First-principles data

Crystal, System, Theory, Remark, Result
aqueous cleavage of the Si-O bond of Si(CH2NH2)(OH)2-OSiH3 (a cluster model of a low-k film or a silane's monolayer) by HF2⁻, "associative attack at 1 molar etchant, with 3 more water molecules included explicitly", ωB97M-V/SMD//B3LYP-D4, this method missed its lab check, gas-phase electronic part of the Gibbs energy barrier at 25 °C 10.4 kJ/mol; continuum solvation part of the Gibbs energy barrier at 25 °C 34.5 kJ/mol; zero-point part of the Gibbs energy barrier at 25 °C -3.2 kJ/mol; thermal enthalpy part of the Gibbs energy barrier at 25 °C -3.8 kJ/mol; entropic (-TΔS) part of the Gibbs energy barrier at 25 °C 10.9 kJ/mol
amorphous SiO2 with 4.1 OH per nm², "reaction [C2H3O2]* + Ru(EtCp)2 → EtCp* + [C2H3O2]Ru(EtCp) (Ru(EtCp)2 = bis(ethylcyclopentadienyl)ruthenium) at a full inhibitor layer of acetic acid (bound by AcOH + OH* → C2H3O2* + H2O; 3.4 per nm²), 1.45 nm² cell", r2SCAN+rVV10, not checked against measurements; one patch of a glass that a learned potential made; the slab has a lower form, reaction energy (from the separated reactants to the adsorbed products) 1.90 eV; reaction energy (from the separated reactants to the separated products) 3.01 eV
Mo(cyclo[C(CHCH3)CHCHCHCHCH]) on the Mo(111) surface, -, RPBE//rev-vdW-DF2, the same calculation in rev-vdW-DF2 missed its lab check, "formation energy (against Mo(s), CH4(g) and H2(g)) 7.90 eV"
Si-doped wurtzite Al0.75Sc0.25N with Si on 6.25% of cation sites and charge-compensating vacancies on 2.08% of cation sites, "fully relaxed, one Al32Sc12Si3N48 SQS, lowest unconstrained polarization switching pathway found for 48 f.u.", DFT-PBEsol, not checked against measurements, switching barrier 63.4 meV per formula unit
InGaZnO4 (amorphous), "In atom (bonded to 5 O; 3.71 Å from the defect) at interstitial H (charge -1; as H on metal; nearest metals Zn at 1.6 Å, Zn at 1.7 Å, Ga at 2.5 Å, Ga at 2.8 Å and In at 3.5 Å)", HSE06 on r2SCAN geometries, "such values missed their lab check, which had only other elements; a learned potential made the glass; usually not the lowest form at this charge; includes a lasting rearrangement of the glass", quadrupole coupling C_Q of ¹¹⁵In 197 MHz
amorphous Al2O3 with 7.2×10¹⁴ OH/cm², "reaction Mo(CO)6 → Mo(CO)5* + CO at a full inhibitor layer of benzenethiol (bound by PhSH + OH* → C6H5S* + H2O; 2.7 per nm²), less one molecule per cell,, 1.11 nm² supercell, gas pressure 10 Pa", transition-state theory on rev-vdW-DF2//r2SCAN+rVV10, not checked against measurements; one patch of a glass that a learned potential made; the slab has a lower form; with estimated vibrations, "log10 of the net rate per site in s⁻¹, ignoring competing reactions (150 °C) -13.6; log10 of the net rate per site in s⁻¹, ignoring competing reactions (250 °C) -11.1; log10 of the net rate per site in s⁻¹, ignoring competing reactions (350 °C) -9.4"
polar orthorhombic (Pca21) HfO2 with N on 9.38% of the anion sites and compensating vacancies on 4.69% of the O sites, "stress-free, Hf32O55N6 cell", DFT-PBEsol, -, mean static permittivity (at fixed strain) 24.8; static permittivity along the long axis a (at fixed strain) 21.6; static permittivity along b (at fixed strain) 24.4; static permittivity along the polar axis c (at fixed strain) 28.4
the gas-phase dissociation GeF2(NH2)2 → GeF(NH2)2 + F, -, ωB97M-V//ωB97X-D3(BJ), not checked against measurements, bond dissociation energy at 0 K 5.54 eV
amorphous Si3N4 with surface densities of 4.3 NH2 and 4.3 NH per nm², "reaction N-H* + AlMe2(OiPr) → N-AlMe(OiPr)* + CH4 (AlMe2(OiPr) = isopropoxodimethylaluminium), cell footprint 1.16 nm²", r2SCAN+rVV10, its edge-sharing tetrahedra may be unusually reactive; one patch of a glass that a learned potential made; the slab has a lower form, length of the new Al-N bond in the product 1.88 Å
amorphous In-Ga-Zn oxide (In:Ga:Zn = 2:2:1), "O atom (bonded to 1 In, 1 Ga and 1 Zn at 1.81 to 2.10 Å), defect-free, quenched sample 2", r2SCAN with semicore states, "such values missed their lab check; a learned potential made the glass; the sign means little, as η is near 1", quadrupole coupling C_Q of ¹⁷O -5.15 MHz
Ga2O3 (amorphous), "O atom (bonded to 3 Ga; 3.32 Å from the defect) at interstitial H (charge -1; as a hydroxyl; nearest metals Ga at 2.4 Å, Ga at 2.7 Å, Ga at 3.6 Å, Ga at 3.7 Å and Ga at 3.7 Å)", HSE06 on r2SCAN geometries, "such values missed their lab check; a learned potential made the glass; metals trap two of the electrons, and in HSE06 such forms are almost never as stable as charge +1", quadrupole coupling C_Q of ¹⁷O 5.64 MHz
"Si(100)-(2×1), with one Cl on each dimer atom", "surface Cl atom (bonded to Al of the adsorbate; 2.5 Å above the adsorbate-free surface's top heavy atom) beside reacted AlMe2Cl (split into CH3AlCl2 (with Cl from the slab, with no bond to the surface) and CH3 (on Si)), coverage 0.85 per nm²", HSE06 ΔSCF on r2SCAN+rVV10 geometries, "its lab check passed, but had no case like this; other products may be lower", "core-level Cl 2p3/2 binding energy (from the vacuum level of the adsorbate-free surface, calibrated to one measured line) 204.59 eV"